First-principles data

Calculations on orthorhombic ordered Hf$_{0.5}$Zr$_{1.5}$N [Cmmm, No. 65] with r²SCAN yield an electronic DOS in a window of about ±0.4 eV centered on the Fermi energy of 0.438 states/eV per atom.
With r²SCAN, we obtain for hexagonal LaAuAs [P6$_{3}$/mmc, No. 194] an electronic DOS in a window of about ±0.4 eV centered on the Fermi energy of 0.625 states/eV per atom.
With HSEsol, we obtain for tetragonal Sr$_{2}$Cu$_{3}$NiAs$_{4}$ [P$\bar{4}$m2, No. 115] an electronic DOS in a window of about ±0.4 eV centered on the Fermi energy of 0.317 states/eV per atom.
Calculations on a neutral Sn interstitial in BaCuSn [P63/mmc] (24-atom cell) with GGA-PBEsol (remark: doubtful: a label or description may not fit the structure that was computed) yield an electronic DOS in a window of about ±0.4 eV centered on the Fermi energy of 0.596 states/eV per atom.
Calculations on a Ge-on-Ni substitution in CuAl2-type Ta$_{2}$Ni (with 12.5% germanium) with r²SCAN+SOC yield an electronic DOS in a window of about ±0.4 eV centered on the Fermi energy of 0.793 states/eV per atom.
Calculations on a Cl-on-C substitution (site 3 of 3) in rhombohedral Hf$_{4}$Ti$_{4}$C$_{5}$ [R3m, No. 160] (1-in-10 replacement) with GGA-PBEsol yield an electronic DOS in a window of about ±0.4 eV centered on the Fermi energy of 0.429 states/eV per atom.
Calculations on a neutral Zr vacancy in tetragonal LaZr$_{2}$Ir$_{2}$ [I4/mmm, No. 139] (supercell size: 25 atoms) with HSEsol yield an electronic DOS in a window of about ±0.4 eV centered on the Fermi energy of 0.698 states/eV per atom.
Calculations on an As-on-Ge substitution (site 2 of 2) in monoclinic IrPd$_{3}$Ge$_{2}$Si$_{2}$ [Pm, No. 6] (with 12.5% arsenic) with r²SCAN yield an electronic DOS in a window of about ±0.4 eV centered on the Fermi energy of 0.253 states/eV per atom.
With r²SCAN+SOC, we obtain for trigonal Ti$_{2}$W$_{5}$C$_{3}$N$_{4}$ [P3m1, No. 156] an electronic DOS in a window of about ±0.4 eV centered on the Fermi energy of 0.360 states/eV per atom.
Calculations on Sr4Ir2O9 [P-3m1] with GGA-PBEsol yield an electronic DOS in a window of about ±0.4 eV centered on the Fermi energy of 0.460 states/eV per atom, a spin polarization near E$_{F}$ of -4.77 % and a highest spin moment of any atom of 1.087 Bohr magnetons.
With HSE, we obtain for a Hf-on-Ta substitution in rhombohedral TaNb$_{3}$W$_{3}$Mo [R3m, No. 160] (1-in-4 replacement) an electronic DOS in a window of about ±0.4 eV centered on the Fermi energy of 0.667 states/eV per atom.
Calculations on a Cr-on-Mo substitution (site 1 of 3) in trigonal Ta$_{2}$Mo$_{3}$C$_{2}$N$_{3}$ [P3m1, No. 156] (1-in-12 replacement) with HSE yield an electronic DOS in a window of about ±0.4 eV centered on the Fermi energy of 0.168 states/eV per atom.
With AM05, we obtain for the neutral Sb self-interstitial in monoclinic Zr$_{10}$CrSb$_{4}$As [C2, No. 5] (supercell size: 32 atoms) an electronic DOS in a window of about ±0.4 eV centered on the Fermi energy of 0.770 states/eV per atom.
With vdW-DF3-opt2, we obtain for a Pb-on-Sb substitution in rhombohedral Y$_{8}$GaSb$_{3}$Te$_{4}$ [R$\bar{3}$m, No. 166] (1-in-6 replacement) an electronic DOS in a window of about ±0.4 eV centered on the Fermi energy of 0.318 states/eV per atom.
Calculations on a neutral Au-on-Mg antisite in Mg2Pd9Au [P4/mmm] (24-atom cell) with r²SCAN+SOC yield an electronic DOS in a window of about ±0.4 eV centered on the Fermi energy of 0.875 states/eV per atom.
Calculations on ZrV7C4S4 [C2/m] (close pair) with r²SCAN yield an electronic DOS in a window of about ±0.4 eV centered on the Fermi energy of 0.643 states/eV per atom and an energy change ΔE on forming the pair from isolated defects of -0.178 eV.
With r²SCAN-L, we obtain for Be substituting for Al in Al [I4/mmm] (1 in 36) an electronic DOS in a window of about ±0.4 eV centered on the Fermi energy of 0.359 states/eV per atom.
With HISS, we obtain for a neutral Co antisite on the Pd site in rhombohedral Sc$_{4}$Rh$_{2}$CoPd [R$\bar{3}$m, No. 166] (supercell size: 32 atoms) (remark: doubtful: the cells may be in different spin or electronic states, so their differences needn't come from the stated change) an electronic DOS in a window of about ±0.4 eV centered on the Fermi energy of 0.286 states/eV per atom and a total spin moment m$_{s}$ of the cell of 3.731 Bohr magnetons.
With GGA-PBEsol, we obtain for tetragonal CaPtN [P4$_{2}$/mmc, No. 131] an electronic DOS in a window of about ±0.4 eV centered on the Fermi energy of 0.295 states/eV per atom.
With HSEsol, we obtain for a Zr-on-vanadium substitution in A15 V$_{3}$Ir (1-in-24 replacement) an electronic DOS in a window of about ±0.4 eV centered on the Fermi energy of 0.415 states/eV per atom.
With r²SCAN, we obtain for orthorhombic VPd$_{11}$ [Cmmm, No. 65] an electronic DOS in a window of about ±0.4 eV centered on the Fermi energy of 1.119 states/eV per atom.
With HSE, we obtain for a Bi-on-Ni substitution in tetragonal HfNi$_{2}$Si$_{2}$ [I4/mmm, No. 139] (with 25% bismuth) an electronic DOS in a window of about ±0.4 eV centered on the Fermi energy of 0.332 states/eV per atom.
With HSE, we obtain for a neutral N vacancy (site 1 of 6) in trigonal Zr$_{2}$TiNb$_{3}$N$_{6}$ [P3m1, No. 156] (supercell size: 48 atoms) an electronic DOS in a window of about ±0.4 eV centered on the Fermi energy of 0.293 states/eV per atom.
With HSE, we obtain for a Ge-on-S substitution (site 1 of 2) in rhombohedral TaS$_{2}$ (tantalum(IV) sulfide) [R$\bar{3}$m, No. 166] (with 6.25% germanium) an electronic DOS in a window of about ±0.4 eV centered on the Fermi energy of 0.362 states/eV per atom.
With HSE, we obtain for a neutral Zr vacancy (site 2 of 2) in tetragonal Zr$_{3}$In [I4/mmm, No. 139] (supercell size: 36 atoms) an electronic DOS in a window of about ±0.4 eV centered on the Fermi energy of 0.753 states/eV per atom.
With HSE12s, we obtain for tetragonal BaRh$_{2}$Ge$_{2}$ [I4/mmm, No. 139] an electronic DOS in a window of about ±0.4 eV centered on the Fermi energy of 0.230 states/eV per atom.
Calculations on Hf3S4SeTe [Cm] with rVV10 (remark: doubtful: the average over energy may be far from the value at the Fermi level itself, and can even change the other way) yield an electronic DOS in a window of about ±0.4 eV centered on the Fermi energy of 0.137 states/eV per atom.
With HSE, we obtain for a neutral Zr vacancy in hexagonal ZrZn$_{3}$ [P6$_{3}$/mmc, No. 194] (supercell size: 24 atoms) an electronic DOS in a window of about ±0.4 eV centered on the Fermi energy of 0.344 states/eV per atom.
With r²SCAN, we obtain for a neutral Pb antisite on the Sc site in monoclinic ScRuPb$_{2}$O$_{6}$ [P2$_{1}$/c, No. 14] (supercell size: 40 atoms) (remark: not the ground state) an electronic DOS in a window of about ±0.4 eV centered on the Fermi energy of 0.148 states/eV per atom, a spin polarization near E$_{F}$ of -53.87 %, a total spin moment m$_{s}$ of the cell of 11 Bohr magnetons and a highest spin moment of any atom of 1.842 Bohr magnetons.
With LDA, we obtain for La6Ge3I5 [P-1] an electronic DOS in a window of about ±0.4 eV centered on the Fermi energy of 0.257 states/eV per atom.
With rMS-RPBEl, we obtain for Sn6CGe5 [P1] an electronic DOS in a window of about ±0.4 eV centered on the Fermi energy of 0.184 states/eV per atom.
With LDA+U, we obtain for a S-on-O substitution in cubic CaNi$_{3}$O$_{4}$ [Pm$\bar{3}$n, No. 223] (1-in-16 replacement) an electronic DOS in a window of about ±0.4 eV centered on the Fermi energy of 0.075 states/eV per atom.